First-principles data

According to RPBE, cubic cobalt monoaluminide (Pm3̄m, No. 221) (under [110] uniaxial tensile stress) (remark: not checked against measurements; in r2SCAN an instability sets in before the peak) has a critical engineering strain εc at peak tensile stress of 25 %.
According to RPBE, diffusion of the Si self-interstitial along the coincidence interface of tetragonal MoSi2(110) with TiN(001) (commensurate 6:12 interface supercell, rotated 1.7°, TiN strained 2.7%/-3.8%) (remark: the same calculation in r2SCAN missed its lab check; an idealized interface) has a migration barrier along [1̄11] of 1.01 eV, an in-plane diffusion barrier normal to [1̄11] of 1.01 eV, a lowest-direction migration energy relative to bulk of 0.63 eV and a migration barrier in the easiest direction minus the bulk's, plus the segregation energy of -2.87 eV.
At the DFT-HSE06 level, a defect pair of substitutional hafnium on the aluminum site and an oxygen vacancy defect in α-aluminium oxide (energetically preferred configuration in each charge state) (remark: the supercell may bias an open shell's anisotropy; not checked against measurements) shows a lowest principal elastic dipole moment at charge 0 (positive sign: defect expands the lattice) of 8.6 eV, a P2 (q = 0), elastic dipole tensor eigenvalue with P1 ≤ P2 ≤ P3 (positive for expansion) of 11.9 eV and a largest principal value of the elastic dipole tensor in charge state 0 (positive for lattice expansion) of 16.5 eV.
At the PBE0-D3(BJ)//ωB97X-D3(BJ) level, the gas-phase abstraction Ru(MeCp)2 + O → Ru(cyclo[C(CH2)CHCHCHCH])(MeCp) + OH (remark: the same calculation in ωB97M-V missed its lab check on transition metals' reaction enthalpies) shows a reaction enthalpy ΔHr (298 K) of -48.7 kJ/mol.
At the DFT-r2SCAN level, the 108 O atoms in indium gallium oxide (amorphous, 3 In per 1 Ga) (melt-quench model no. 8, without defects) (remark: not checked against measurements; a learned potential made the glass) shows a mean O 1s core-level binding-energy shift in the initial-state approximation for the 25 sites coordinated by 2 In and 1 Ga, referenced to the mean of all O sites of -0.08 eV, a mean O 1s core-level binding-energy shift in the initial-state approximation for the 7 sites coordinated by 2 In and 2 Ga, referenced to the mean of all O sites of -0.08 eV, an initial-state O 1s core-electron binding energy (CEBE) relative to the mean of all O atoms, averaged across the 14 with bonds to 3 In of -0.28 eV, a mean O 1s core-level binding-energy shift in the initial-state approximation for the 32 sites coordinated by 3 In and 1 Ga, referenced to the mean of all O sites of 0.17 eV, an initial-state O 1s core-electron binding energy (CEBE) relative to the mean of all O atoms, averaged across the 24 with bonds to 4 In of 0.07 eV and a mean O 1s core-level binding-energy shift in the initial-state approximation for the 4 sites coordinated by 1 In and 2 Ga, referenced to the mean of all O sites of 0.04 eV.
According to DFT-r2SCAN, an O atom (bonded to 3 In and 2 Zn; to 2 In and 2 Zn without the defect; 3.72 Å from the defect) at an O vacancy with one H 3.4 Å away (charge -1; as H on metal; the missing O was bonded to 3 In and 1 Zn; the metals nearest to the vacant site are In at 1.7 Å, Zn at 2.0 Å, Zn at 2.2 Å, Zn at 2.7 Å and Zn at 3.0 Å) in indium zinc oxide (amorphous, 1 In per 3 Zn) (remark: such values missed their lab check; a learned potential made the glass; it may ionize in a larger cell; metals trap two of the electrons, and in HSE06 such forms are almost never as stable as charge +1) has a nuclear quadrupole coupling constant C_Q of ¹⁷O of -1.39 MHz and an electric field gradient asymmetry parameter of 0.54.
According to DFT-HSE06, substitutional nickel on the aluminum site in tetragonal GaAlSb₂ (P4̄m2, No. 115) (chemically ordered alloy) (remark: a charge may not be stable; this method missed its lab check) has a minimum stable charge state of -2 e.
According to rev-vdW-DF2, the reaction HCHO* → HCO* + H* on Ir(111) precovered with 1.9 (Cp) per nm² (1.61 nm² cell) (remark: this method missed its lab check on clean surfaces' barriers; the layer has a lower arrangement that the search missed; the saddle is mainly another motion than the bond's breaking; the clean surface's cell may differ in width; the clean surface's value is doubtful) has an ETS(covered) − ETS(clean), both relative to the gas phase of 0.01 eV.
At the rev-vdW-DF2 level, the reaction HfHNF* → HfNF* + H* on Hf/N-terminated HfN(100) shows a Hf-H separation at the saddle point for the dissociating bond of 3.43 angstrom, a magnitude of the imaginary frequency at the transition state in the rigid-slab approximation of 347 cm-1, a q_ads(TS), net Bader charge of -1.40 e and a ZPE difference between transition state and initial state of -0.06 eV.
According to HSE06 (partly with r2SCAN force constants) + T-matrix and Boltzmann transport, substitutional chromium on the aluminum site in zinc-blende aluminum monophosphide (q = +1, 2S = 2, no scattering by free electrons or holes) (remark: the same calculation in r2SCAN missed its lab check on dopants that give free carriers; the defect's scattering is probably a little low; leaves out scattering by the defect's spin or reorientation) has a n_defect for a 10% reduction in κL at 300 K of 1.3e+19 cm^-3 and a n_defect for a 50% reduction in κL at 300 K of 1.8e+20 cm^-3.
According to r2SCAN on HSE06 geometries, a defect pair of substitutional calcium on the gallium site and substitutional scandium on the gallium site in hexagonal gallium mononitride (charge +1, spin 1, about Cs symmetry, nucleus: Ca with 5 N at 2.20 to 2.92 Å, part of the defect, 2.25 Å from the atom with the most spin) has a ⁴³Ca nuclear quadrupole coupling constant of -2.46 MHz and a spin density integrated over the atom's Voronoi cell of 0.071 electrons.
According to LAK on r2SCAN geometries, a Ga atom (bonded to 4 O; 3.66 Å from the defect) at an O vacancy holding two H (charge 0; as two H on metals; the missing O was bonded to 3 In and 1 Ga; nearest metals Ga at 1.8 Å, In at 2.3 Å, In at 2.4 Å, In at 2.5 Å and In at 3.6 Å) in In-Ga-Zn oxide (amorphous, 10:1:1 metal atomic ratio) (remark: such values missed their lab check; a learned potential made the glass; includes a lasting rearrangement of the glass) has a nuclear quadrupole coupling constant C_Q of ⁷¹Ga of 12.7 MHz.
According to r2SCAN+rVV10, an orthorhombic (Pca2_1) ZrO₂(001) ferroelectric capacitor with W(110) electrodes at zero bias (8 cation planes thick, bcc W strained to fit the film, abrupt single-domain model, polarization counted from cubic fluorite, polarized from bottom to top, with one O moved from the film's outermost layer into the electrode at the bottom interface, one per 80 Å², neutral cell) (remark: not checked against measurements) has a relaxed vacancy–Zr nearest-neighbor distance of 2.32 angstrom, a relaxed vacancy–W nearest-neighbor distance of 1.88 angstrom, a relaxed vacancy–O nearest-neighbor distance of 2.62 angstrom, a relaxed nearest-neighbour distance from the displaced O to W of 2.05 angstrom and a distance from the moved O to the nearest O (after relaxation) of 2.46 Å.
According to harmonic transition-state theory on rev-vdW-DF2, the reaction NiCp(NO)* → Ni(cyclo[CCHCHCHCH])(NO)* + H* on Ni/Si-terminated NiSi(111) precovered with 5.2 Cl per nm² (surface cell area 1.16 nm²) (remark: this method missed its lab check on clean surfaces' barriers; the layer rearranges into a higher form than its reference, and a lower one may exist; the barrier may be too high, as the path starts above the reactants' lowest state; the search may have missed a lower arrangement of the layer; may be too fast, as any rise to the separated fragments isn't counted) has a log10 of the rate constant of the forward reaction in s⁻¹ at 200 °C of -10.6, a log10 of the rate constant of the forward reaction in s⁻¹ at 300 °C of -6.4 and a log10 of the rate constant of the forward reaction in s⁻¹ at 400 °C of -3.5.
According to B2GP-PLYP-D3(BJ)//ωB97X-D3(BJ), the gas-phase ion-pair process e⁻ + Mn(SiH₃)(CO)₅ → Mn(CO)₅⁺ + SiH₃⁻ + e⁻ (remark: not checked against measurements; the double hybrid and the other functionals disagree) has an Eth (thermochemical, 0 K) of 9.89 eV.
According to rev-vdW-DF2, the reaction HCOOH* → HCO* + OH* on Ru(0001) precovered with 1.3 (Cp) per nm² (1.59 nm² cell) (remark: this method missed its lab check on clean surfaces' barriers; the clean surface's cell may differ in width) has an ETS(covered) − ETS(clean), both relative to the gas phase of -0.04 eV.